DFT results

- Sr12O11 (P4/mmm), (111) face: r2SCAN+rVV10 surface formation energy 0.66 J/m²
- ScCuSn (P63mc), (10-12) face: DFT (r2SCAN) surface formation energy 1.34 J/m²
- Zr5CuSb3 (P63/mcm), (21-30) surface: DFT (r2SCAN) surface formation energy 1.43 J/m²
- Ba2Pd2Pb (C2/c), (110) face: DFT (r2SCAN) surface formation energy 0.58 J/m²